* trigonal AlMoSi (No. 153): DFT (r2SCAN) formation energy -0.41 eV/atom
* cubic ZnCo2V (No. 225): DFT (r2SCAN) largest atom-resolved magnetic moment 1.35 μ_B, magnetisation μ0M 0.00 T, spin polarization ratio at the Fermi energy (absolute value) 0.0 %, energy change from FM to the most stable non-FM ordering -87 meV per magnetic atom